Calculated properties

formula  symmetry  theory  result
Ga<sub>3</sub>Pt<sub>4</sub>Sr<sub>2</sub>Sb  P-4m2  r²SCAN  mean Sr Bader volume 18.0 Å^3; mean Pt Bader volume 25.9 Å^3; mean Ga Bader volume 15.0 Å^3; mean Sb Bader volume 21.8 Å^3
AgCuSb2Se4  C2  r2SCAN+rVV10  mean Ag Bader volume 22.1 Å^3; mean Cu Bader volume 15.0 Å^3; mean Sb Bader volume 23.9 Å^3; mean Se Bader volume 27.8 Å^3
CaV(CO3)2  R-3  r2SCAN+U  mean Ca Bader volume 11.9 Å^3; mean V Bader volume 10.3 Å^3; mean C Bader volume 3.1 Å^3; mean O Bader volume 13.6 Å^3
Hf6CoZn2  P-62m  r²SCAN  mean Hf Bader volume 18.2 Å^3; mean Co Bader volume 19.6 Å^3; mean Zn Bader volume 21.3 Å^3
C36H20F4N10O8  P-1  r2SCAN+rVV10  mean C Bader volume 9.7 Å^3; mean H Bader volume 5.2 Å^3; mean O Bader volume 16.2 Å^3; mean N Bader volume 13.3 Å^3; mean F Bader volume 15.5 Å^3
MoAs  P-6m2  r²SCAN  mean Mo Bader volume 15.0 Å^3; mean As Bader volume 17.3 Å^3
K2B2Se7  C2/c  r2SCAN+rVV10  mean K Bader volume 21.8 Å^3; mean B Bader volume 6.4 Å^3; mean Se Bader volume 32.2 Å^3
AgFe<sub>2</sub>Sc<sub>8</sub>  Imm2  r²SCAN  mean Sc Bader volume 14.5 Å^3; mean Fe Bader volume 37.6 Å^3; mean Ag Bader volume 37.9 Å^3
Y<sub>5</sub>Sb<sub>3</sub>  Pnma  r2SCAN+rVV10  mean Y Bader volume 19.3 Å^3; mean Sb Bader volume 41.7 Å^3
C<sub>17</sub>H<sub>16</sub>ClNO<sub>2</sub>  P-1  r2SCAN+rVV10  mean C Bader volume 9.9 Å^3; mean H Bader volume 6.5 Å^3; mean O Bader volume 16.6 Å^3; mean N Bader volume 15.0 Å^3; mean Cl Bader volume 30.2 Å^3
CeEuN2  R-3m  r²SCAN  mean Ce Bader volume 17.1 Å^3; mean Eu Bader volume 17.8 Å^3; mean N Bader volume 15.3 Å^3
C<sub>17</sub>H<sub>13</sub>BrN<sub>4</sub>O<sub>2</sub>S  P-1  r2SCAN+rVV10  mean C Bader volume 9.6 Å^3; mean H Bader volume 5.6 Å^3; mean O Bader volume 16.7 Å^3; mean N Bader volume 14.2 Å^3; mean S Bader volume 24.1 Å^3; mean Br Bader volume 35.7 Å^3
Al<sub>3</sub>Fe<sub>2</sub>Ca  Cmcm  r²SCAN  mean Ca Bader volume 15.1 Å^3; mean Fe Bader volume 23.0 Å^3; mean Al Bader volume 14.8 Å^3
RbNi(CO3)2  C2/c  r2SCAN+U  mean Rb Bader volume 24.3 Å^3; mean Ni Bader volume 8.7 Å^3; mean C Bader volume 3.0 Å^3; mean O Bader volume 14.5 Å^3
Pu<sub>3</sub>NiCs<sub>2</sub>O<sub>12</sub>  P-1  r2SCAN+U  mean Cs Bader volume 38.4 Å^3; mean Ni Bader volume 8.5 Å^3; mean Pu Bader volume 13.5 Å^3; mean O Bader volume 15.2 Å^3
InZnKSe<sub>3</sub>  P2<sub>1</sub>/m  r2SCAN+rVV10  mean K Bader volume 21.5 Å^3; mean Zn Bader volume 13.6 Å^3; mean In Bader volume 17.0 Å^3; mean Se Bader volume 35.0 Å^3
NiYSrO<sub>4</sub>  I4mm  r2SCAN+U  mean Sr Bader volume 15.2 Å^3; mean Y Bader volume 12.8 Å^3; mean Ni Bader volume 7.1 Å^3; mean O Bader volume 12.5 Å^3
BaPtAsO6  P312  r²SCAN  mean Ba Bader volume 26.0 Å^3; mean Pt Bader volume 12.3 Å^3; mean As Bader volume 6.0 Å^3; mean O Bader volume 14.3 Å^3
FrAuTl2  Cmcm  r²SCAN  mean Fr Bader volume 44.0 Å^3; mean Au Bader volume 29.9 Å^3; mean Tl Bader volume 34.2 Å^3
AmRb<sub>2</sub>Cl<sub>5</sub>  Pnma  r2SCAN+rVV10  mean Rb Bader volume 26.3 Å^3; mean Am Bader volume 19.6 Å^3; mean Cl Bader volume 31.8 Å^3
VOCl<sub>3</sub>  Pnma  r2SCAN+rVV10  mean V Bader volume 8.6 Å^3; mean O Bader volume 18.5 Å^3; mean Cl Bader volume 32.2 Å^3
SnBi3  Pmm2  r2SCAN+rVV10  mean Sn Bader volume 30.7 Å^3; mean Bi Bader volume 34.2 Å^3
NbAm<sub>3</sub>O<sub>6</sub>  P2<sub>1</sub>/c  r²SCAN  mean Am Bader volume 18.9 Å^3; mean Nb Bader volume 9.2 Å^3; mean O Bader volume 13.1 Å^3
ZnCuLa<sub>2</sub>  Fm-3m  r²SCAN  mean La Bader volume 25.0 Å^3; mean Cu Bader volume 25.5 Å^3; mean Zn Bader volume 26.4 Å^3
Y<sub>2</sub>TlK<sub>3</sub>O<sub>6</sub>  C2/m  r²SCAN  mean K Bader volume 18.2 Å^3; mean Tl Bader volume 17.0 Å^3; mean Y Bader volume 12.6 Å^3; mean O Bader volume 15.7 Å^3
SnV<sub>2</sub>Ta  P4/mmm  r²SCAN  mean Ta Bader volume 18.8 Å^3; mean V Bader volume 12.6 Å^3; mean Sn Bader volume 21.7 Å^3
Ba6PSe2Cl3  C2/m  r2SCAN+rVV10  mean Ba Bader volume 29.7 Å^3; mean P Bader volume 41.8 Å^3; mean Se Bader volume 41.4 Å^3; mean Cl Bader volume 33.8 Å^3
In<sub>7</sub>PtBa<sub>2</sub>  P-4m2  r²SCAN  mean Ba Bader volume 29.2 Å^3; mean Pt Bader volume 30.4 Å^3; mean In Bader volume 28.2 Å^3
CuZn2Ga8  P4/mmm  r²SCAN  mean Cu Bader volume 14.5 Å^3; mean Zn Bader volume 15.2 Å^3; mean Ga Bader volume 17.3 Å^3
BaB<sub>4</sub>S<sub>7</sub>  Pmn2<sub>1</sub>  r²SCAN  mean Ba Bader volume 24.9 Å^3; mean B Bader volume 3.8 Å^3; mean S Bader volume 23.0 Å^3
C<sub>12</sub>H<sub>8</sub>Br<sub>2</sub>O  Ccc2  r2SCAN+rVV10  mean C Bader volume 10.5 Å^3; mean H Bader volume 6.2 Å^3; mean O Bader volume 14.9 Å^3; mean Br Bader volume 39.6 Å^3
Zr3C2  C2/m  r²SCAN  mean Zr Bader volume 16.0 Å^3; mean C Bader volume 15.3 Å^3